DFT results

Crystal & Symmetry & Theory & Density [g/cm³] & Cohesive energy [eV/atom] \\
\hline
Mg$_6$As$_2$O$_{11}$ & P$\bar{1}$ & GGA-PBE & 3.72 & 4.71 \\